[r2SCAN+rVV10] interface between Si4O5N2 and Si(001), Si dangling bond (backed by three Si, a model of the Pb1 centre) near the interface, 1.0 Å into the Si from interface 2, total charge 0, reaction: Si-H + H2O → Si-OH + H2 (remark: one path at one site in one model; the bonds that change differ from those named; not checked against measurements): relative energy of the initial configuration (zero: neutral passivated defect alone + gaseous H2O) = -0.51 eV, relative energy of the transition structure (zero: neutral passivated defect alone + gaseous H2O) = 1.59 eV
[r2SCAN+rVV10] near-interface Si dangling bond (back bonds: 2 Si, 1 O) in SiO2 on Si(001), 1.2 Å into the Si from interface 1, total charge 0, reaction: Si-H + H2O → Si-OH + H2 (remark: one path at one site in one model; not checked against measurements): relative energy of the initial configuration (zero: neutral passivated defect alone + gaseous H2O) = -0.63 eV, relative energy of the transition structure (zero: neutral passivated defect alone + gaseous H2O) = 0.66 eV